DFT results

At the HSE level, Cu3PSe3S (space group #31) shows a computed least direct gap of 1.41 eV and a computed band gap with spin-orbit coupling of 1.35 eV.

According to HSE, NaSrPaZrO6 (space group #7) has a computed least direct gap of 5.52 eV and a computed band gap with spin-orbit coupling of 5.14 eV.

At the HSE level, Rb7LiHf22Te48 (space group #1) shows a computed least direct gap of 0.38 eV.

At the HSE level, LiCaTeI (space group #164) shows a computed least direct gap of 4.31 eV.

At the HSE level, FeSi15H14 (space group #1) shows a computed least direct gap of 2.68 eV.

At the HSE level, ZnBe3Se4 (space group #5) shows a computed least direct gap of 3.56 eV.

At the HSE level, Li2BeO2 (space group Ibam) shows a computed least direct gap of 7.53 eV.

At the HSE level, BaTeS3 (space group #11) shows a computed least direct gap of 2.43 eV and a computed band gap with spin-orbit coupling of 2.42 eV.